| compound | system | method | remark | initial-state Ga 1s binding-energy shift (relative to its element's mean in the defect-free film) [eV] | initial-state Ga 1s binding-energy shift (relative to the same atom without the defect) [eV] |
|---|---|---|---|---|---|
| a-InGaZnO$_{4}$ cooled at a rate of 270 × 10¹² K/s | Ga atom (with a share of the trapped electrons; neighbours O at 1.89, 1.93 and 1.98 Å; nearest metal Zn at 2.56 Å; 1.68 Å from the defect) at an O vacancy (charge 0; the missing O was bonded to 1 In, 1 Ga and 2 Zn; nearest metals Zn at 1.7 Å, Zn at 1.7 Å, Ga at 1.7 Å, In at 2.4 Å and In at 3.4 Å) | r²SCAN | not checked against measurements; a learned potential made the glass; includes a lasting rearrangement of the glass; with the core hole its sign may differ | 0.16 | -0.17 |